Task: estimate the r2SCAN+U result for high-pressure (VO)2P2O7.
Answer: electron DOS effective mass 9.0 m₀, conduction-band effective DOS at 300 K 6.7e+20 cm^-3, energy separation to the next conduction band of the same spin 0.00 eV, hole effective mass mh* 26 m₀, density of states effective mass of holes 31 m₀ and effective density of states in the valence band at 300 K 4.3e+21 cm^-3

Task: estimate the r2SCAN result for HfNH (F-43m, No. 216).
Answer: electron DOS effective mass 2.5 m₀, conduction-band effective DOS at 300 K 9.7e+19 cm^-3, spacing of the two lowest CBs 1.59 eV, hole effective mass mh* 0.83 m₀, density of states effective mass of holes 4.3 m₀ and effective density of states in the valence band at 300 K 2.2e+20 cm^-3

Q: What does r2SCAN give for GeO2 (R32, No. 155)?
A: The electron DOS effective mass is 0.48 m₀, the conduction-band effective DOS at 300 K is 8.4e+18 cm^-3, the spacing of the two lowest CBs is 3.35 eV, the hole effective mass mh* is 2.8 m₀, the density of states effective mass of holes is 2.7 m₀ and the effective density of states in the valence band at 300 K is 1.1e+20 cm^-3.

Task: estimate the r2SCAN+U+rVV10 result for Cs8Ni3O8 (C2/m, No. 12).
Answer: electron DOS effective mass 19 m₀, conduction-band effective DOS at 300 K 2e+21 cm^-3, energy separation to the next conduction band of the same spin 0.02 eV, hole effective mass mh* 9.5 m₀, density of states effective mass of holes 8.9 m₀ and effective density of states in the valence band at 300 K 6.6e+20 cm^-3

Q: What does r2SCAN+rVV10 give for KFeZrSe3 (P21/m, No. 11)?
A: The electron DOS effective mass is 1.3 m₀, the conduction-band effective DOS at 300 K is 3.6e+19 cm^-3, the energy separation to the next conduction band of the same spin is 0.14 eV, the hole effective mass mh* is 7.4 m₀, the density of states effective mass of holes is 5.2 m₀ and the effective density of states in the valence band at 300 K is 2.9e+20 cm^-3.

Q: What does r2SCAN give for BaTiF6 (R-3m)?
A: The electron DOS effective mass is 14 m₀, the conduction-band effective DOS at 300 K is 1.4e+21 cm^-3, the spacing of the two lowest CBs is 0.00 eV, the hole effective mass mh* is 3.3 m₀, the density of states effective mass of holes is 3.9 m₀ and the effective density of states in the valence band at 300 K is 2e+20 cm^-3.

Task: estimate the r2SCAN+rVV10 result for NdOI (P4/nmm, No. 129).
Answer: electron DOS effective mass 4.4 m₀, conduction-band effective DOS at 300 K 2.3e+20 cm^-3, spacing of the two lowest CBs 0.00 eV, hole effective mass mh* 0.92 m₀, density of states effective mass of holes 4.1 m₀ and effective density of states in the valence band at 300 K 2.1e+20 cm^-3

Task: estimate the r2SCAN+rVV10 result for AlC3NS2Cl5 (P-1, No. 2).
Answer: electron DOS effective mass 3.9 m₀, conduction-band effective DOS at 300 K 1.9e+20 cm^-3, spacing of the two lowest CBs 1.20 eV, hole effective mass mh* 5.8 m₀, density of states effective mass of holes 5.8 m₀ and effective density of states in the valence band at 300 K 3.5e+20 cm^-3

Q: What does r2SCAN give for K3TcO2(CN)4 (P-1, No. 2)?
A: The electron DOS effective mass is 16 m₀, the conduction-band effective DOS at 300 K is 1.6e+21 cm^-3, the spacing of the two lowest CBs is 0.00 eV, the hole effective mass mh* is 27 m₀, the density of states effective mass of holes is 19 m₀ and the effective density of states in the valence band at 300 K is 2.1e+21 cm^-3.

Task: estimate the r2SCAN result for HfOsBe4 (F-43m, No. 216).
Answer: electron DOS effective mass 0.86 m₀, conduction-band effective DOS at 300 K 2e+19 cm^-3, spacing of the two lowest CBs 1.01 eV, hole effective mass mh* 0.35 m₀, density of states effective mass of holes 2.6 m₀ and effective density of states in the valence band at 300 K 1e+20 cm^-3

Task: estimate the r2SCAN+U+rVV10 result for Rb2LiVI6 (C2/m, No. 12).
Answer: electron DOS effective mass 3.5 m₀, conduction-band effective DOS at 300 K 1.6e+20 cm^-3, energy separation to the next conduction band of the same spin 0.92 eV, hole effective mass mh* 1.1 m₀, density of states effective mass of holes 3.1 m₀ and effective density of states in the valence band at 300 K 1.3e+20 cm^-3

Q: What does r2SCAN+rVV10 give for C26H36N2O10Zn (C2, No. 5)?
A: The electron DOS effective mass is 9.9 m₀, the conduction-band effective DOS at 300 K is 7.8e+20 cm^-3, the spacing of the two lowest CBs is 0.00 eV, the hole effective mass mh* is 9.5 m₀, the density of states effective mass of holes is 11 m₀ and the effective density of states in the valence band at 300 K is 9.5e+20 cm^-3.

Q: What does r2SCAN+rVV10 give for K2Au2PaTe4 (C2/m, No. 12)?
A: The electron DOS effective mass is 9.9 m₀, the conduction-band effective DOS at 300 K is 7.8e+20 cm^-3, the energy separation to the next conduction band of the same spin is 0.07 eV, the density of states effective mass of holes is 16 m₀, the effective density of states in the valence band at 300 K is 1.5e+21 cm^-3 and the VB1–VB2 splitting in the spin channel of the VBM is 0.37 eV.

Task: estimate the r2SCAN+rVV10 result for SrGe2Br6 (P21/c, No. 14).
Answer: electron DOS effective mass 3.1 m₀, conduction-band effective DOS at 300 K 1.4e+20 cm^-3, spacing of the two lowest CBs 0.00 eV, hole effective mass mh* 1.2 m₀, density of states effective mass of holes 1.1 m₀ and effective density of states in the valence band at 300 K 3e+19 cm^-3

Q: What does r2SCAN+rVV10 give for GeSiAsP (P3m1, No. 156)?
A: The electron DOS effective mass is 1.2 m₀, the conduction-band effective DOS at 300 K is 3.2e+19 cm^-3, the spacing of the two lowest CBs is 0.20 eV, the hole effective mass mh* is 0.33 m₀, the density of states effective mass of holes is 0.57 m₀ and the effective density of states in the valence band at 300 K is 1.1e+19 cm^-3.

Task: estimate the r2SCAN result for MgAuF6 (R-3, No. 148).
Answer: electron DOS effective mass 11 m₀, conduction-band effective DOS at 300 K 9.6e+20 cm^-3, energy separation to the next conduction band of the same spin 0.33 eV, energy separation to the opposite-spin conduction band minimum 0.07 eV, hole effective mass mh* 11 m₀ and density of states effective mass of holes 6.9 m₀

Q: What does r2SCAN give for Rb2SOF4 (Cmcm)?
A: The electron DOS effective mass is 5.1 m₀, the conduction-band effective DOS at 300 K is 2.9e+20 cm^-3, the spacing of the two lowest CBs is 0.02 eV, the hole effective mass mh* is 15 m₀, the density of states effective mass of holes is 22 m₀ and the effective density of states in the valence band at 300 K is 2.6e+21 cm^-3.

Q: What does r2SCAN+rVV10 give for CsMgRuCl6 (P312, No. 149)?
A: The electron DOS effective mass is 12 m₀, the conduction-band effective DOS at 300 K is 9.9e+20 cm^-3, the energy separation to the next conduction band of the same spin is 0.00 eV, the hole effective mass mh* is 26 m₀, the density of states effective mass of holes is 14 m₀ and the effective density of states in the valence band at 300 K is 1.4e+21 cm^-3.

Q: What does r2SCAN+rVV10 give for Ba2CaSnS4 (P2/m)?
A: The electron DOS effective mass is 0.73 m₀, the conduction-band effective DOS at 300 K is 1.6e+19 cm^-3, the spacing of the two lowest CBs is 0.00 eV, the hole effective mass mh* is 0.67 m₀, the density of states effective mass of holes is 0.76 m₀ and the effective density of states in the valence band at 300 K is 1.7e+19 cm^-3.

Task: estimate the r2SCAN result for Ti2Rh2BiSb (Pm, No. 6).
Answer: electron DOS effective mass 1.5 m₀, conduction-band effective DOS at 300 K 4.4e+19 cm^-3, spacing of the two lowest CBs 0.01 eV, hole effective mass mh* 0.93 m₀, density of states effective mass of holes 2.4 m₀ and effective density of states in the valence band at 300 K 9.1e+19 cm^-3

Task: estimate the r2SCAN+U result for Ce5C2Cl9 (P-1).
Answer: electron DOS effective mass 18 m₀, conduction-band effective DOS at 300 K 2e+21 cm^-3, energy separation to the next conduction band of the same spin 0.00 eV, energy separation to the opposite-spin conduction band minimum 0.02 eV, hole effective mass mh* 17 m₀ and density of states effective mass of holes 11 m₀

Task: estimate the r2SCAN+rVV10 result for KTlGa2I4 (P2/m, No. 10).
Answer: electron DOS effective mass 0.39 m₀, conduction-band effective DOS at 300 K 6.2e+18 cm^-3, spacing of the two lowest CBs 0.16 eV, hole effective mass mh* 0.35 m₀, density of states effective mass of holes 0.49 m₀ and effective density of states in the valence band at 300 K 8.7e+18 cm^-3

Q: What does r2SCAN give for EuTiF6 (Fm-3m, No. 225)?
A: The electron DOS effective mass is 8.0 m₀, the conduction-band effective DOS at 300 K is 5.7e+20 cm^-3, the energy separation to the next conduction band of the same spin is 0.00 eV, the energy separation to the opposite-spin conduction band minimum is 0.47 eV, the density of states effective mass of holes is 42 m₀ and the effective density of states in the valence band at 300 K is 6.9e+21 cm^-3.

Task: estimate the r2SCAN+rVV10 result for RbIn2AcCl6 (R3, No. 146).
Answer: electron DOS effective mass 4.1 m₀, conduction-band effective DOS at 300 K 2.1e+20 cm^-3, spacing of the two lowest CBs 0.21 eV, hole effective mass mh* 3.6 m₀, density of states effective mass of holes 3.9 m₀ and effective density of states in the valence band at 300 K 1.9e+20 cm^-3

Q: What does r2SCAN+rVV10 give for ErYCl3 (C2/m, No. 12)?
A: The electron DOS effective mass is 2.4 m₀, the conduction-band effective DOS at 300 K is 9.1e+19 cm^-3, the spacing of the two lowest CBs is 0.15 eV, the hole effective mass mh* is 3.2 m₀, the density of states effective mass of holes is 6.6 m₀ and the effective density of states in the valence band at 300 K is 4.3e+20 cm^-3.

Q: What does r2SCAN+U give for Ba2CaCuNi2F14 (Cc)?
A: The electron DOS effective mass is 10 m₀, the conduction-band effective DOS at 300 K is 8.1e+20 cm^-3, the energy separation to the next conduction band of the same spin is 0.00 eV, the energy separation to the opposite-spin conduction band minimum is 1.70 eV, the hole effective mass mh* is 18 m₀ and the density of states effective mass of holes is 9.1 m₀.

Q: What does r2SCAN give for KMoSbO6 (Ima2)?
A: The electron DOS effective mass is 9.7 m₀, the conduction-band effective DOS at 300 K is 7.6e+20 cm^-3, the spacing of the two lowest CBs is 0.18 eV, the hole effective mass mh* is 2.6 m₀, the density of states effective mass of holes is 3.7 m₀ and the effective density of states in the valence band at 300 K is 1.8e+20 cm^-3.

Task: estimate the r2SCAN+rVV10 result for La3AgGeSe7 (P63).
Answer: electron DOS effective mass 1.2 m₀, conduction-band effective DOS at 300 K 3.2e+19 cm^-3, spacing of the two lowest CBs 0.32 eV, hole effective mass mh* 1.3 m₀, density of states effective mass of holes 2.1 m₀ and effective density of states in the valence band at 300 K 7.4e+19 cm^-3

Q: What does r2SCAN+rVV10 give for Cs3RbHg2Cl8 (P-3m1, No. 164)?
A: The electron DOS effective mass is 0.62 m₀, the conduction-band effective DOS at 300 K is 1.2e+19 cm^-3, the spacing of the two lowest CBs is 0.52 eV, the hole effective mass mh* is 4.3 m₀, the density of states effective mass of holes is 6.6 m₀ and the effective density of states in the valence band at 300 K is 4.3e+20 cm^-3.

Task: estimate the r2SCAN result for AgZnAsS3 (Cc, No. 9).
Answer: electron DOS effective mass 0.90 m₀, conduction-band effective DOS at 300 K 2.1e+19 cm^-3, spacing of the two lowest CBs 0.06 eV, hole effective mass mh* 1.3 m₀, density of states effective mass of holes 2.4 m₀ and effective density of states in the valence band at 300 K 9.1e+19 cm^-3

Q: What does r2SCAN+rVV10 give for Na2Ca2US6 (C2/m, No. 12)?
A: The electron DOS effective mass is 33 m₀, the conduction-band effective DOS at 300 K is 4.7e+21 cm^-3, the spacing of the two lowest CBs is 0.28 eV, the hole effective mass mh* is 2.7 m₀, the density of states effective mass of holes is 7.5 m₀ and the effective density of states in the valence band at 300 K is 5.1e+20 cm^-3.

Q: What does r2SCAN+rVV10 give for CsZnAs (P-6m2)?
A: The electron DOS effective mass is 0.12 m₀, the conduction-band effective DOS at 300 K is 1e+18 cm^-3, the spacing of the two lowest CBs is 0.86 eV, the hole effective mass mh* is 0.44 m₀, the density of states effective mass of holes is 1.4 m₀ and the effective density of states in the valence band at 300 K is 4.1e+19 cm^-3.